{"formula": "monoclinic Na6AsPS8", "sg": "Pm, no. 6", "case": "-2% uniaxial strain along [001]", "xc": "HSE", "calculated bandgap energy [eV]": 3.47}
{"formula": "trigonal Sn2BO3Br", "sg": "P321, no. 150", "case": "on the lattice of Pb2BO3Br", "xc": "DD-r²SCANH", "calculated bandgap energy [eV]": 4.19}
{"formula": "LaCoAs", "sg": "I41md", "xc": "HISS", "calculated bandgap energy [eV]": 0.00}
{"formula": "orthorhombic Pb2FeTaO6", "sg": "Pmm2, no. 25", "xc": "HSE12s", "remark": "not the ground state", "calculated bandgap energy [eV]": 2.94}
{"formula": "PdNiF6", "sg": "R-3", "case": "spins up-up-down-down", "xc": "HSE", "calculated bandgap energy [eV]": 2.86}
{"formula": "KLaTi2O6", "sg": "P4/mmm", "xc": "HSE", "calculated bandgap energy [eV]": 3.31}
{"formula": "CaPdS2O", "sg": "Cmcm", "case": "on the lattice of SrPdS2O", "xc": "HSE", "calculated bandgap energy [eV]": 0.00}
{"formula": "tetragonal RbGaHf2O6", "sg": "P4/mmm, no. 123", "xc": "HSE", "calculated bandgap energy [eV]": 3.29}
{"formula": "C8H20AuF6N4P", "sg": "C2/m", "case": "at 3 GPa", "xc": "TPSSh", "calculated bandgap energy [eV]": 4.34}
{"formula": "NbNiPt", "sg": "Pma2", "case": "on the lattice of NbCuNi", "xc": "HISS", "calculated bandgap energy [eV]": 0.00}
{"formula": "YTeF", "sg": "P63/mmc", "xc": "EV93", "calculated bandgap energy [eV]": 0.74}
{"formula": "triclinic Ba8Sn3GeP8", "sg": "P1, no. 1", "case": "-2.4% biaxial strain in the (001) plane", "xc": "HSEsol", "calculated bandgap energy [eV]": 0.72}
{"formula": "CuAgC8N6", "sg": "Cm", "xc": "GAM", "calculated bandgap energy [eV]": 2.90}
{"formula": "monoclinic K4NaLiB2P4", "sg": "Cm, no. 8", "xc": "r²SCANh", "calculated bandgap energy [eV]": 2.66}
{"formula": "orthorhombic NbTa5Mo6", "sg": "Immm, no. 71", "case": "at 6 GPa", "xc": "HSE", "calculated bandgap energy [eV]": 0.00}
{"formula": "LaCu3Al2", "sg": "P6/mmm", "xc": "HSE", "calculated bandgap energy [eV]": 0.00}
{"formula": "triclinic Al2SbAsS6Se2", "sg": "P1, no. 1", "xc": "TPSSh", "calculated bandgap energy [eV]": 2.46}
{"formula": "rhombohedral NiCo2HfO6", "sg": "R3, no. 146", "xc": "HSE", "calculated bandgap energy [eV]": 2.74}
{"formula": "trigonal CsCrS2O8", "sg": "P-3, no. 147", "xc": "PBEsol+U+SOC", "calculated bandgap energy [eV]": 3.02}
{"formula": "monoclinic NiPd3Au2Sn8", "sg": "Pm, no. 6", "xc": "HSE", "calculated bandgap energy [eV]": 0.00}
{"formula": "trigonal TaSn3SSe7", "sg": "P3m1, no. 156", "case": "+0.5% biaxial strain in the (0001) plane", "xc": "HSE06+D3(BJ)", "calculated bandgap energy [eV]": 0.00}
{"formula": "rhombohedral Hf3VO8", "sg": "R-3m, no. 166", "xc": "HSE", "calculated bandgap energy [eV]": 0.00}
{"formula": "trigonal HfMo2O8", "sg": "P-3m1, no. 164", "xc": "sX-LDA", "calculated bandgap energy [eV]": 4.61}
{"formula": "monoclinic Ti3NbAl8", "sg": "Cm, no. 8", "case": "+2% uniaxial strain along [010]", "xc": "GGA-PBEsol", "calculated bandgap energy [eV]": 0.00}